Relaxed structures from a DFT study of the aqueous cleavage of the Ge-O bond of Ge(OGeH3)2(OH)-OGeH3 (a cluster model of GeO2) by HF; 3 further explicit waters

They can include metastable forms and fragments. Learned potentials proposed many of the starting structures.

The reactants' complex (1 F, 4 Ge, 17 H and 7 O atoms, singlet), relaxed in B3LYP-D4 in a continuum of water:
29
pbc="F F F"
O -2.405 -0.536 -0.636
Ge -0.916 -0.695 0.295
O -0.414 0.9 0.888
Ge 1.237 1.416 1.507
O -1.291 -1.794 1.616
Ge -0.709 -1.774 3.347
O 0.401 -1.358 -0.692
Ge 1.335 -2.903 -0.365
F -2.048 0.204 -3.181
O 1.684 0.555 -2.147
O -0.493 1.941 -2.824
O -1.473 2.969 -0.558
H -2.26 -0.278 -1.579
H 2.2 0.243 1.292
H 1.593 2.646 0.662
H 1.025 1.752 2.988
H 0.763 -1.336 3.341
H -0.9 -3.224 3.806
H -1.604 -0.786 4.11
H 2.413 -2.886 -1.455
H 1.911 -2.798 1.054
H 0.346 -4.067 -0.512
H -1.325 1.016 -3.041
H 2.299 1.018 -1.557
H 1.277 -0.156 -1.591
H 0.362 1.49 -2.562
H -0.819 2.408 -2.003
H -1.05 3.78 -0.238
H -1.141 2.252 0.036

The products' complex (1 F, 4 Ge, 17 H and 7 O atoms, singlet), relaxed in B3LYP-D4 in a continuum of water:
29
pbc="F F F"
O -0.732 0.207 -1.603
Ge 0.898 0.778 -1.256
O 1.081 1.373 0.381
Ge 2.065 0.752 1.807
O 2.201 -0.277 -1.737
Ge 2.207 -1.957 -2.472
O -1.514 -1.389 0.31
Ge -0.277 -2.634 0.826
F 1.033 2.214 -2.272
O -2.135 0.312 2.331
O -2.613 2.233 -1.249
O -1.295 2.633 1.175
H -1.055 -0.432 -0.884
H 1.068 -0.004 2.693
H 2.59 2.037 2.457
H 3.173 -0.144 1.245
H 0.759 -2.461 -2.502
H 3.109 -2.777 -1.542
H 2.807 -1.77 -3.872
H -0.569 -3.854 -0.057
H -0.505 -2.907 2.32
H 1.115 -2.048 0.55
H -2.496 2.918 -1.924
H -1.973 1.524 -1.491
H -1.883 1.198 1.96
H -1.758 -0.783 1.06
H -3.089 0.365 2.492
H -0.412 2.282 0.924
H -1.8 2.61 0.329

An intermediate (1 F, 4 Ge, 17 H and 7 O atoms, singlet), relaxed in B3LYP-D4 in a continuum of water:
29
pbc="F F F"
O -0.22 -0.764 -2.017
Ge 0.75 -0.114 -0.64
O 1.69 1.381 -0.792
Ge 3.487 1.525 -1.036
O 0.579 -0.9 0.953
Ge 0.197 -0.05 2.528
O -0.789 1.082 -0.25
Ge -0.816 2.935 -0.34
F 2.174 -1.208 -1.102
O -3.051 -0.094 0.24
O -2.289 -2.361 -1.014
O -0.57 -3.381 0.916
H 0.329 -1.387 -2.52
H 3.843 0.975 -2.425
H 3.718 3.041 -0.943
H 4.199 0.765 0.094
H 0.837 1.344 2.475
H -1.329 0.008 2.679
H 0.846 -0.96 3.58
H -0.411 3.305 -1.767
H 0.144 3.436 0.739
H -2.286 3.249 -0.03
H -1.608 -1.833 -1.489
H -2.873 -0.987 -0.162
H -3.098 -0.249 1.197
H -1.756 -2.844 -0.339
H -1.684 0.641 -0.051
H -0.076 -2.524 0.932
H 0.064 -4.033 0.581

An intermediate (1 F, 4 Ge, 17 H and 7 O atoms, singlet), relaxed in B3LYP-D4 in a continuum of water:
29
pbc="F F F"
O 1.207 -1.027 -1.693
Ge -0.237 -0.736 -0.649
O 0.974 -0.844 0.895
Ge 0.435 -1.416 2.585
O -0.655 0.951 -0.241
Ge -1.864 1.982 -1.149
O -1.13 -2.062 0.12
Ge -2.769 -2.692 -0.36
F -1.342 -0.736 -2.155
O 2.832 0.943 1.024
O 3.134 0.954 -1.701
O 0.623 2.413 1.674
H 0.917 -1.111 -2.616
H 0.424 -2.943 2.523
H -0.932 -0.783 2.846
H 1.544 -0.852 3.48
H -1.842 3.289 -0.34
H -3.233 1.292 -1.093
H -1.355 2.189 -2.583
H -2.636 -3.441 -1.694
H -3.746 -1.51 -0.447
H -3.117 -3.642 0.797
H 1.739 -0.166 0.93
H 3.022 1.082 0.065
H 2.194 1.654 1.273
H 2.434 0.261 -1.762
H 2.758 1.73 -2.142
H 0.497 3.337 1.411
H 0.125 1.884 1

An intermediate (1 F, 4 Ge, 17 H and 7 O atoms, singlet), relaxed in B3LYP-D4 in a continuum of water:
29
pbc="F F F"
O -0.361 1.542 1.206
Ge 0.627 0.15 0.351
O 0.272 0.788 -1.296
Ge 1.077 0.196 -2.829
O 2.106 0.686 1.2
Ge 3.752 -0.074 1.077
O -0.498 -1.06 1.059
Ge -0.181 -2.862 1.093
F 1.613 -1.275 -0.44
O -3.168 -0.656 1.194
O -2.169 1.761 -1.916
O -2.718 1.826 0.612
H -1.659 1.752 0.902
H 2.599 0.299 -2.666
H 0.598 -1.23 -3.136
H 0.55 1.198 -3.872
H 4.249 0 -0.375
H 4.6 0.822 2
H 3.694 -1.515 1.605
H -1.33 -3.368 1.983
H -0.29 -3.425 -0.331
H 1.187 -3.114 1.74
H -3.062 0.899 0.844
H -2.188 -0.829 1.19
H -3.457 -0.819 2.105
H -2.06 2.626 -2.341
H -1.247 1.441 -1.72
H -2.656 1.861 -0.401
H 0.121 2.382 1.164
